Calculated properties

Q: What does BEEF-vdW on rev-vdW-DF2 geometries give for an ordered monolayer of the thiol C12H23F3S (R-SH → RS* + ½ H2, R = 12,12,12-trifluorododecyl) on bare RuAl(110) (remark: not checked against measurements; r2SCAN+rVV10's magnetism here may be an artefact; a small difference, which magnifies errors)?
A: The differential reaction energy per molecule from 3.19 to 3.99 molecules/nm² (negative = favorable) is -3.3 eV.